Compound	System	Functional	Remark	Initial-state O 1s core-level binding energy shift relative to the O average in the defect-free film [eV]	Initial-state O 1s core-level shift (CLS) from the same atom's binding energy in the pristine structure [eV]
InGaZnO4 in the amorphous phase	O atom (bonded to 1 In and 2 Ga; 3.16 Å from the defect) at an O vacancy holding one H (charge -1; as H on metal; the missing O was bonded to 3 In and 1 Ga; nearest metals In at 2.1 Å, In at 2.3 Å, Ga at 2.4 Å, In at 2.6 Å and Ga at 3.7 Å)	r2SCAN	not checked against measurements; a learned potential made the glass; metals trap two of the electrons, and in HSE06 such forms are almost never as stable as charge +1; without the cell's charged background, about 0.2 eV higher per unit of positive charge; with the core hole its sign may differ	0.18	-0.12